Computed values

DFT (r2SCAN) run on aluminum hafnium nitride Al12Hf35N25 [C2/m] finished: ΔE_f = -1.45 eV per atom
DFT (r2SCAN) run on BaGe8In2N14Pb [Cm] finished: ΔE_f = -0.21 eV per atom
r2SCAN+U+rVV10 run on NiO7Se2 [P21] finished: ΔE_f = -0.78 eV per atom
r2SCAN+rVV10 run on Sb2Sr4Te [I-42d] finished: ΔE_f = -1.51 eV per atom